First-principles data

| compound | space group | case | theory | remark | result |
|---|---|---|---|---|---|
| wurtzite GaN | P63mc | interstitial Pt, with the pure elements as reservoirs | r2SCAN with HSE06 band edges | a lower state may be missing; not checked against measurements | energy of defect formation with the Fermi level at the gap centre 7.05 eV; thermodynamically stable charge state at E$_{F}$ = E$_{VBM}$ + E$_{g}$/2 0.00 e |
| sinoite (disilicon dinitride oxide) | - | Se incorporated on the O sublattice, chemical potentials referenced to the elemental phases | HSE | not checked against measurements | energy of defect formation with the Fermi level at the gap centre 4.95 eV; thermodynamically stable charge state at E$_{F}$ = E$_{VBM}$ + E$_{g}$/2 0.00 e; E$_{f}$(q = +1, E$_{F}$ = E$_{VBM}$) 4.28 eV; E$_{f}$(q = 0, E$_{F}$ = E$_{VBM}$) 4.95 eV |
| 3C-silicon carbide | F$\bar{4}$3m, no. 216 | Er incorporated on the Si sublattice, chemical potentials referenced to the elemental phases | HSE | the guest's 4f shell is frozen; not checked against measurements | energy of defect formation with the Fermi level at the gap centre 4.30 eV; thermodynamically stable charge state at E$_{F}$ = E$_{VBM}$ + E$_{g}$/2 -1 e; E$_{f}$(q = +1, E$_{F}$ = E$_{VBM}$) 4.21 eV; E$_{f}$(q = 0, E$_{F}$ = E$_{VBM}$) 4.54 eV; E$_{f}$(q = -1, E$_{F}$ = E$_{VBM}$) 5.42 eV |
| 1T-hafnium disulphide | - | Cl at an interstitial site, chemical potentials referenced to the elemental phases | HSE | a lower state may be missing; the guest may have taken a host atom's site; not checked against measurements | energy of defect formation with the Fermi level at the gap centre 1.00 eV; thermodynamically stable charge state at E$_{F}$ = E$_{VBM}$ + E$_{g}$/2 1 e; E$_{f}$(q = +1, E$_{F}$ = E$_{VBM}$) 0.09 eV |
| YAG (Y3Al5O12) | Ia-3d | interstitial B, with the pure elements as reservoirs | r2SCAN with HSE06 band edges | a lower state may be missing; an unsure finite-size correction; not checked against measurements | energy of defect formation with the Fermi level at the gap centre 1.21 eV; thermodynamically stable charge state at E$_{F}$ = E$_{VBM}$ + E$_{g}$/2 3 e |
| YAl$_{3}$N$_{4}$ | Cm, no. 8 | La incorporated on the Al sublattice, ordered compound, not a random alloy, Wyckoff site 2a, 4 × N at d$_{avg}$ = 1.96 Å, Δμ$_{i}$ = 0 for every element i (relative to the pure element) | HSE | a hybrid suits this metal reservoir poorly; not checked against measurements | energy of defect formation with the Fermi level at the gap centre 0.52 eV; thermodynamically stable charge state at E$_{F}$ = E$_{VBM}$ + E$_{g}$/2 0.00 e; E$_{f}$(q = 0, E$_{F}$ = E$_{VBM}$) 0.52 eV |
| zinc-blende GeSi | - | Ce incorporated on the Si sublattice, chemical potentials referenced to the elemental phases | rev-vdW-DF2 with HSE06 band edges | not converged with the cell's size; not checked against measurements | energy of defect formation with the Fermi level at the gap centre 2.06 eV; thermodynamically stable charge state at E$_{F}$ = E$_{VBM}$ + E$_{g}$/2 -1 e |
| w-indium(III) nitride | - | Fe incorporated on the In sublattice, chemical potentials referenced to the elemental phases | HSE | an unsure finite-size correction; a hybrid suits this metal reservoir poorly; not checked against measurements | energy of defect formation with the Fermi level at the gap centre 0.00 eV; thermodynamically stable charge state at E$_{F}$ = E$_{VBM}$ + E$_{g}$/2 0.00 e; E$_{f}$(q = 0, E$_{F}$ = E$_{VBM}$) 0.00 eV |
| zinc-blende boron nitride | - | Mo at an interstitial site, chemical potentials referenced to the elemental phases | rev-vdW-DF2 with HSE06 band edges | a lower state may be missing; not converged with the cell's size; not checked against measurements | energy of defect formation with the Fermi level at the gap centre 17.68 eV; thermodynamically stable charge state at E$_{F}$ = E$_{VBM}$ + E$_{g}$/2 0.00 e |
| 2H-aluminum nitride | - | Pt incorporated on the Al sublattice, chemical potentials referenced to the elemental phases | r2SCAN with HSE06 band edges | not checked against measurements | energy of defect formation with the Fermi level at the gap centre 7.83 eV; thermodynamically stable charge state at E$_{F}$ = E$_{VBM}$ + E$_{g}$/2 0.00 e |
| zinc-blende indium(III) phosphide | - | Ti at an interstitial site, chemical potentials referenced to the elemental phases | HSE | a lower state may be missing; a hybrid suits this metal reservoir poorly; not checked against measurements | energy of defect formation with the Fermi level at the gap centre 0.74 eV; thermodynamically stable charge state at E$_{F}$ = E$_{VBM}$ + E$_{g}$/2 2 e; E$_{f}$(q = +4, E$_{F}$ = E$_{VBM}$) -1.21 eV; E$_{f}$(q = +3, E$_{F}$ = E$_{VBM}$) -1.08 eV; E$_{f}$(q = +2, E$_{F}$ = E$_{VBM}$) -0.67 eV; E$_{f}$(q = +1, E$_{F}$ = E$_{VBM}$) 0.54 eV |
| molybdite (molybdenum(VI) oxide) | - | K at an interstitial site, chemical potentials referenced to the elemental phases | rev-vdW-DF2 with HSE06 band edges | a lower state may be missing; not converged with the cell's size; not checked against measurements | energy of defect formation with the Fermi level at the gap centre -1.06 eV; thermodynamically stable charge state at E$_{F}$ = E$_{VBM}$ + E$_{g}$/2 1 e |
| ferroelectric LiNbO3 | R3c | As on Li's site, with the pure elements as reservoirs | r2SCAN with HSE06 band edges | not checked against measurements | energy of defect formation with the Fermi level at the gap centre 1.59 eV; thermodynamically stable charge state at E$_{F}$ = E$_{VBM}$ + E$_{g}$/2 4 e |
| β-gallium(III) oxide | C2/m, no. 12 | K at an interstitial site, chemical potentials referenced to the elemental phases | r2SCAN with HSE06 band edges | a lower state may be missing; not checked against measurements | energy of defect formation with the Fermi level at the gap centre 2.98 eV; thermodynamically stable charge state at E$_{F}$ = E$_{VBM}$ + E$_{g}$/2 1 e |
| ceria (CeO2) | Fm-3m | W on Ce's site, with the pure elements as reservoirs | r2SCAN with HSE06 band edges | not checked against measurements | energy of defect formation with the Fermi level at the gap centre 3.34 eV; thermodynamically stable charge state at E$_{F}$ = E$_{VBM}$ + E$_{g}$/2 2 e |
| 2H-MoS2 | P63/mmc | Ce on Mo's site, with the pure elements as reservoirs | rev-vdW-DF2 with HSE06 band edges | not checked against measurements | energy of defect formation with the Fermi level at the gap centre 0.60 eV; thermodynamically stable charge state at E$_{F}$ = E$_{VBM}$ + E$_{g}$/2 -2 e |
| In3AlAs4 | P-43m | Co on Al's site, an ordered alloy, with the pure elements as reservoirs | r2SCAN+rVV10 with HSE06 band edges | not checked against measurements | energy of defect formation with the Fermi level at the gap centre 2.08 eV; thermodynamically stable charge state at E$_{F}$ = E$_{VBM}$ + E$_{g}$/2 -1 e |
| cubic scandia | - | C incorporated on the Sc sublattice, 24d site, coordinated by 6 O at 2.12 Å on average, elemental reservoirs | rev-vdW-DF2 with HSE06 band edges | not checked against measurements | energy of defect formation with the Fermi level at the gap centre 8.69 eV; thermodynamically stable charge state at E$_{F}$ = E$_{VBM}$ + E$_{g}$/2 1 e |
| rock-salt magnesia | - | Li incorporated on the Mg sublattice, chemical potentials referenced to the elemental phases | HSE | not checked against measurements | energy of defect formation with the Fermi level at the gap centre 1.47 eV; thermodynamically stable charge state at E$_{F}$ = E$_{VBM}$ + E$_{g}$/2 -1 e; E$_{f}$(q = 0, E$_{F}$ = E$_{VBM}$) 4.36 eV; E$_{f}$(q = -1, E$_{F}$ = E$_{VBM}$) 4.74 eV |
| FeSi-type ruthenium monosilicide | P2$_{1}$3, no. 198 | O incorporated on the Si sublattice, chemical potentials referenced to the elemental phases | rev-vdW-DF2 with HSE06 band edges | an unsure finite-size correction; not checked against measurements | energy of defect formation with the Fermi level at the gap centre 1.25 eV; thermodynamically stable charge state at E$_{F}$ = E$_{VBM}$ + E$_{g}$/2 0.00 e |
| monoclinic HfO2 | P21/c | Na on Hf's site, with the pure elements as reservoirs | rev-vdW-DF2 with HSE06 band edges | not checked against measurements | energy of defect formation with the Fermi level at the gap centre 7.15 eV; thermodynamically stable charge state at E$_{F}$ = E$_{VBM}$ + E$_{g}$/2 -3 e |
| carbon | Fd$\bar{3}$m, no. 227 | Si at an interstitial site, chemical potentials referenced to the elemental phases | r2SCAN with HSE06 band edges | a lower state may be missing; not converged with the cell's size; not checked against measurements | energy of defect formation with the Fermi level at the gap centre 16.14 eV; thermodynamically stable charge state at E$_{F}$ = E$_{VBM}$ + E$_{g}$/2 0.00 e |
| cubic STO | - | Y incorporated on the Ti sublattice, chemical potentials referenced to the elemental phases | HSE | a hybrid suits this metal reservoir poorly; not checked against measurements | energy of defect formation with the Fermi level at the gap centre 1.88 eV; thermodynamically stable charge state at E$_{F}$ = E$_{VBM}$ + E$_{g}$/2 -1 e; E$_{f}$(q = 0, E$_{F}$ = E$_{VBM}$) 3.25 eV; E$_{f}$(q = -1, E$_{F}$ = E$_{VBM}$) 3.54 eV |
| GeSi3 | P-4m2 | Li on Si's site, an ordered alloy, on the 2g site with 2 Si + 2 Ge neighbours at a mean 2.38 Å, with the pure elements as reservoirs | r2SCAN with HSE06 band edges | not checked against measurements | energy of defect formation with the Fermi level at the gap centre 2.67 eV; thermodynamically stable charge state at E$_{F}$ = E$_{VBM}$ + E$_{g}$/2 0.00 e |
| diamond-cubic germanium | Fd$\bar{3}$m, no. 227 | Bi substitutional, chemical potentials referenced to the elemental phases | HSE | an unsure finite-size correction; not checked against measurements | energy of defect formation with the Fermi level at the gap centre 1.22 eV; thermodynamically stable charge state at E$_{F}$ = E$_{VBM}$ + E$_{g}$/2 1 e; E$_{f}$(q = +1, E$_{F}$ = E$_{VBM}$) 0.84 eV |
| HZO | Cmmm, no. 65 | S incorporated on the O sublattice, at the 4j position with 2 hafnium and 1 zirconium neighbors averaging 2.10 Å away, using elemental reservoirs | HSE | not checked against measurements | energy of defect formation with the Fermi level at the gap centre 4.61 eV; thermodynamically stable charge state at E$_{F}$ = E$_{VBM}$ + E$_{g}$/2 0.00 e; E$_{f}$(q = +4, E$_{F}$ = E$_{VBM}$) -3.43 eV; E$_{f}$(q = 0, E$_{F}$ = E$_{VBM}$) 4.61 eV |
| sphalerite zinc telluride | - | Al incorporated on the Zn sublattice, chemical potentials referenced to the elemental phases | r2SCAN+rVV10 with HSE06 band edges | not checked against measurements | energy of defect formation with the Fermi level at the gap centre 0.41 eV; thermodynamically stable charge state at E$_{F}$ = E$_{VBM}$ + E$_{g}$/2 1 e |
| B-tantala | - | Si incorporated on the O sublattice, Wyckoff 4e, CN = 2 (Ta), ⟨d⟩ = 1.91 Å, μ = μ(pure element) for each species | HSE | a lower state may be missing; an unsure finite-size correction; not checked against measurements | energy of defect formation with the Fermi level at the gap centre -2.15 eV; thermodynamically stable charge state at E$_{F}$ = E$_{VBM}$ + E$_{g}$/2 6 e; E$_{f}$(q = +6, E$_{F}$ = E$_{VBM}$) -16.43 eV |
| alpha-TeO2 | P41212 | Cr on Te's site, with the pure elements as reservoirs | HSE | a hybrid suits this metal reservoir poorly; not checked against measurements | energy of defect formation with the Fermi level at the gap centre -2.28 eV; thermodynamically stable charge state at E$_{F}$ = E$_{VBM}$ + E$_{g}$/2 -1 e; E$_{f}$(q = +2, E$_{F}$ = E$_{VBM}$) -3.06 eV; E$_{f}$(q = +1, E$_{F}$ = E$_{VBM}$) -2.44 eV; E$_{f}$(q = 0, E$_{F}$ = E$_{VBM}$) -1.48 eV; E$_{f}$(q = -1, E$_{F}$ = E$_{VBM}$) -0.18 eV |
| GaAl$_{7}$N$_{8}$ | Cm, no. 8 | Zn incorporated on the Al sublattice, ordered compound, not a random alloy, Wyckoff site 2a, 4 × N at d$_{avg}$ = 1.90 Å, Δμ$_{i}$ = 0 for every element i (relative to the pure element) | HSE | not checked against measurements | energy of defect formation with the Fermi level at the gap centre 3.26 eV; thermodynamically stable charge state at E$_{F}$ = E$_{VBM}$ + E$_{g}$/2 -1 e; E$_{f}$(q = 0, E$_{F}$ = E$_{VBM}$) 5.05 eV; E$_{f}$(q = -1, E$_{F}$ = E$_{VBM}$) 5.87 eV |
| ScAl$_{7}$N$_{8}$ | Cm, no. 8 | Ni incorporated on the Sc sublattice, ordered alloy, chemical potentials referenced to the elemental phases | HSE | a hybrid suits this metal reservoir poorly; not checked against measurements | energy of defect formation with the Fermi level at the gap centre 4.16 eV; thermodynamically stable charge state at E$_{F}$ = E$_{VBM}$ + E$_{g}$/2 -1 e; E$_{f}$(q = +1, E$_{F}$ = E$_{VBM}$) 3.91 eV; E$_{f}$(q = 0, E$_{F}$ = E$_{VBM}$) 4.38 eV; E$_{f}$(q = -1, E$_{F}$ = E$_{VBM}$) 6.84 eV; E$_{f}$(q = -2, E$_{F}$ = E$_{VBM}$) 11.77 eV |
| As2Se3 | C2/m | Na on As's site, on the 4i site with 3 Se neighbours at a mean 2.47 Å, with the pure elements as reservoirs | rev-vdW-DF2 with HSE06 band edges | not converged with the cell's size; not checked against measurements | energy of defect formation with the Fermi level at the gap centre -1.00 eV; thermodynamically stable charge state at E$_{F}$ = E$_{VBM}$ + E$_{g}$/2 -2 e |